DFT results

| formula | symmetry | method | unscreened Drude plasma frequency ħω_p [eV] | minimum unscreened ħω_p over polarizations [eV] | lowest plasmon frequency [eV] | plasmonic quality factor −ε_1/ε_2 at 633 nm | solar energy absorption of an opaque layer [%] | visible light transmittance of a 10 nm film [%] |
|---|---|---|---|---|---|---|---|---|
| Pd2SnBi | Pbcm | r2SCAN | 5.14 | 4.97 | 11.66 | 1.3 | 27 | 31 |